2H-tungsten(IV) selenide, electrons | HSE06 + SOC | Seebeck coefficient at 300 K (doping 1e+18 per cm³): -553 μV/K | Seebeck coefficient at 300 K (doping 1e+19 per cm³): -356 μV/K | Seebeck coefficient at 300 K (doping 1e+20 per cm³): -171 μV/K | Seebeck coefficient at 300 K (doping 1e+21 per cm³): -58 μV/K